When Al5Lu3O12 (Ia-3d) is calculated with r2SCAN, the formation energy is -3.6 eV/atom.
When MnNi2 (I4_1/amd) is calculated with r2SCAN+rVV10, the formation energy is -0.2 eV/atom.
We ran r2SCAN on Cs3IrH6 (Fm-3m) and found that its formation energy is -0.4 eV/atom.
When FeN2 (Pnnm) is calculated with MACE-MPA-0 (machine-learned potential) (remark: doubtful: it relaxed to a cell whose proportions differ from the given one's by over 8%), the formation energy is 0.1 eV/atom.
When Mg2Sc2Zr (I4/mmm) is calculated with r2SCAN, the formation energy is -0.1 eV/atom.
When MoSi4Ti3 (Cmc2_1) is calculated with PBEsol, the formation energy is -0.7 eV/atom.
When Ca2Cu2Sn (C2/c) is calculated with HSE06 (remark: doubtful: it includes the strain energy of another functional's geometry), the formation energy is -0.4 eV/atom.
In experiments on Ni3Sb (δ, Pmmn), the formation enthalpy is -75.3 kJ/mol. We ran LDA on Ni3Sb (I4/mmm) (remark: doubtful: it includes the strain energy of another functional's geometry) and found that its formation energy is -0.1 eV/atom.
When Si10TiW4 (I4/mmm) is calculated with HSE06, the formation energy is -0.4 eV/atom.
When BaIn4Ir (Pmma) is calculated with r2SCAN, the formation energy is -0.5 eV/atom.
We ran MACE-MPA-0 (machine-learned potential) on Ga2PtZr (Pnma) and found that its formation energy is -0.8 eV/atom.
We ran LDA on AlPd3 (P4/mbm) (remark: doubtful: it includes the strain energy of another functional's geometry) and found that its formation energy is -0.7 eV/atom.
When Hf2Ru (P4/mmm) is calculated with vdW-DF-cx (remark: doubtful: it includes the strain energy of another functional's geometry), the formation energy is -0.5 eV/atom.
When Ag8Sn (I4/mmm) is calculated with OFR2 (remark: doubtful: it includes the strain energy of another functional's geometry), the formation energy is 0.0 eV/atom.
When Ca5LaN4 (C2/m) is calculated with r2SCAN+SOC, the formation energy is -1.0 eV/atom.
When Ba4LaMg5 (P4/mmm) is calculated with PBEsol, the formation energy is -0.1 eV/atom.
We ran PBEsol on SrMgPt2Sn (I-4m2) and found that its formation energy is -0.8 eV/atom.
We ran HSE06 on Co2Hf3Rh (P4/mmm) (remark: doubtful: it includes the strain energy of another functional's geometry) and found that its formation energy is -0.7 eV/atom.
We ran rev-vdW-DF2 on Ga2SSb2Se5 (Cm) and found that its formation energy is -0.4 eV/atom.
We ran MACE-MPA-0+D3(BJ) (machine-learned potential) on BRbS3 (P2_1/c) and found that its formation energy is -0.9 eV/atom.
When MgAg2SnTe2Se2 (Fmm2) is calculated with LAK (remark: doubtful: it includes the strain energy of another functional's geometry), the formation energy is -0.5 eV/atom.
We ran PET-OMat-S (machine-learned potential) on C4NbTa3Ti (Cm) and found that its formation energy is -0.7 eV/atom.
When BrCl3MoO (P1) is calculated with rev-vdW-DF2, the formation energy is -1.2 eV/atom.
When C4NSc8 (R-3m) is calculated with PBEsol, the formation energy is -0.7 eV/atom.